Computed values

Within GFN1-xTB (tight binding), SnSi5N8 (F-43m, no. 216) is found to have an electron effective mass of 0.42 m_e. Within rev-vdW-DF2, C2I4O2Pt2 (C2/c, no. 15) (-0.8% biaxial strain in the (010) plane) (remark: doubtful) is found to have an electron effective mass of 2.25 m_e. Within r²SCAN, BAl2N2As (P3m1, no. 156) is found to have an electron effective mass of 0.28 m_e. Within r²SCAN, CsRbLi2Br4 (Imm2, no. 44) (+2.4% shear strain between [100] and [010]) is found to have an electron effective mass of 0.39 m_e. Within rVV10, C4H20Cl6Ir2O6 (P-1, no. 2) (-1.6% biaxial strain in the (001) plane) (remark: doubtful) is found to have an electron effective mass of 3.61 m_e. C9H7N3OS (P-1, no. 2) was studied in HSE06+D3 (remark: doubtful), where its electron effective mass equals 6.48 m_e. Within r2SCAN+rVV10, C6H18Cr2N12 (R-3, no. 148) (+1.6% uniaxial strain along [1-100]) (remark: doubtful) is found to have an electron effective mass of 3.76 m_e. 8H-ZnS (+1.2% biaxial strain in the (11-20) plane) was studied in PBEsol, where its electron effective mass equals 0.17 m_e. As measured, unstrained ZnS (phase not stated) has an electron mass of 0.28 m_e (at Γ). LiSnNO (Pmmn, no. 59) was studied in LDA, where its electron effective mass equals 0.25 m_e. Cu2InAlO4 (P2/m, no. 10) (-0.5% biaxial strain in the (100) plane) was studied in r²SCAN, where its electron effective mass equals 0.57 m_e. Within r²SCAN, In2Ga3P4Sb (Cm, no. 8) (-2.4% uniaxial strain along [010]) is found to have an electron effective mass of 0.09 m_e. CeNF (R-3m, no. 166) (+5.4% shear strain between [1-100] and [0001]) was studied in PBEsol (remark: doubtful), where its electron effective mass equals 6.48 m_e.